DD-r2SCAN predicts that the nitrogen–vacancy complex (N<sub>O</sub>–Vac<sub>O</sub>) in Si<sub>2</sub>N<sub>2</sub>O in Cmc2<sub>1</sub> (lowest-energy configuration for each charge state) (remark: not checked against measurements) has an Ω<sub>rel</sub> for q = +1 with E<sub>F</sub> at the valence-band maximum of 8.1 Å3, a trace of the relaxation volume tensor for q = +1, E<sub>F</sub> at the CBM of 18.3 Å3, a dE_f/dε_∥ ((001) biaxial strain, tension positive, charge state +1, E<sub>F</sub> = E<sub>VBM</sub>) of -151 meV/% and a ∂E<sub>form</sub>/∂ε for [100] uniaxial loading with free lateral relaxation, tensile strain positive, charge +1, Fermi energy at the VBM of -37 meV/%.
r2SCAN+rVV10 gives the reaction O-H* + TiCl4 → O-TiCl3* + HCl (first ligand exchange) on GaN(0001), with OH on three in four of the top Ga atoms and H2O on the rest (1.05 nm² cell) (remark: other bonds change too; the polar slab has an unscreened field) a change in the pre-reaction adsorption energy on including ZPE of 0.02 eV and a zero-point energy correction to the reaction energy from the separated reactants to the separated products of -0.11 eV.